{"compound": "CsO", "space_group": "P63/mmc", "method": "PBE", "remark": "doubtful", "hole effective mass (harmonic mean over directions) [mₑ]": 1.857}